Calculated properties

- indium gallium phosphide (In₃GaP₄) in I4̄2m: PET-OMat-S (machine-learned potential) cell volume per atom 24.9 Å³ per atom
- platinum telluride (PtTe₂) in C2/m, 2D sheet, 2-layer stack: rVV10 avg. NN distance rNN 2.739 Å, thickness between the outermost atoms 8.899 Å, mean interlayer d-spacing 6.019 Å
- L12 Pt3Sn, Re atom occupying a Sn lattice site, 1 out of 8: r2SCAN electronic DOS in a window of about ±0.4 eV centered on the Fermi energy 0.440 states/eV per atom, spin polarization near EF 10.80 %, maximum local spin moment 1.633 Bohr magnetons
- Pb₂K₂AsSb in P3m1, (112̄0)-oriented surface, 8.8 Å slab: HISS theoretical bandgap energy 0.66 eV
- tantalum molybdenum nitride (TaMoN) in P4/nmm, Se(N), with 12.5% selenium: vdW-DF electronic DOS in a window of about ±0.4 eV centered on the Fermi energy 0.292 states/eV per atom
- YAlO3 in Pnma, Pb substituting for Al, 1 in 8: WC total magnetization of the cell 1 Bohr magnetons, maximum local spin moment 0.158 Bohr magnetons
- BaAuGe in P63/mmc, Zn substituting for Au, 1 in 8: r2SCAN electronic DOS in a window of about ±0.4 eV centered on the Fermi energy 0.666 states/eV per atom
- scandium sulfide (ScS) in P6₃/mmc, Ti(Sc), 1/18 substitution: LDA electronic DOS in a window of about ±0.4 eV centered on the Fermi energy 0.623 states/eV per atom, total magnetization of the cell 0.002 Bohr magnetons, maximum local spin moment 0.001 Bohr magnetons
- Mg-Hf-Pt-Pd compound MgHfPtPd in F4̄3m: OFR2 electronic DOS in a window of about ±0.2 eV centered on the Fermi energy 0.523 states/eV per atom, average Fermi velocity 6.272 10⁵ m/s
- 6R-TaSe₂, Cr(Ta) (site 1 of 2), 1/8 substitution: PBEsol (remark: doubtful: the cells may differ in a second way, such as a distortion that only some of them made, so their differences needn't come from the stated change) electronic DOS in a window of about ±0.4 eV centered on the Fermi energy 0.487 states/eV per atom
- Pt-Ni compound PtNi₅ in P3̄m1, (101̄0)-oriented surface, 8.9 Å slab: r2SCAN net magnetic moment μ 0.73 Bohr magnetons per atom
- NiSbS in P2₁3: PET-OMat-S (machine-learned potential) heat of formation -0.31 eV atom⁻¹
- Co-Pt-Ni compound CoPt₄Ni in P4/mmm: HSE06 net magnetic moment μ 0.72 Bohr magnetons per atom
- Hf-Cr-Ru-Al compound HfCrRuAl in F4̄3m, Mo(Cr), 1/8 substitution: CAM-B3LYP (remark: doubtful: the moment doesn't fit the electron count, so bands are partly filled on this k-mesh) theoretical electronic gap between occupied and empty levels 0.000 eV, total magnetization of the cell 23.25 Bohr magnetons, maximum local spin moment 3.439 Bohr magnetons
- silver cadmium aluminum sulfide (AgCd₂AlS₄) in Ama2: r²SCAN+D3(BJ) electron effective mass m* 0.20 mₑ
- Zn₂CdSeTe₂ in C222, Se(Te) (q = 0), 24 atoms/cell: GW (G0W0@r²SCAN) theoretical widest band gap in the vicinity of the Fermi level 0.697 eV, theoretical electronic gap between occupied and empty levels 0.697 eV